compound & symmetry & system & method & remark & Eem for electron capture at q = -2 (vertical, if radiative) [eV] & Franck-Condon photoionization energy for hole release from charge -2 [eV] \\
\hline
α-Al2O3 & R-3c & C on Al's site next to a vacancy of O, net spin 1 μB at charge -2 and 0 μB at charge -3, in a metastable form at charge -2 & HSE & it has rearranged away from the named sites; the same atoms are lower as another defect; one charge is never the lowest (negative U); such energies were too low in their lab check & 0.30 & 7.81 \\